| Formula | Symmetry | Case | Theory | V/N [Å^3/atom] |
|---|---|---|---|---|
| tetragonal Al4P2AsSb | P-42m | - | rSCAN | 23.1 |
| GeSiC2 | R3m | - | DFT-LDA | 14.3 |
| Al3PAs2 | Imm2 | +2% uniaxial strain along [010] | DFT-LDA | 21.7 |
| W2SO9 | P4/mmm | - | GGA-PBE | 13.1 |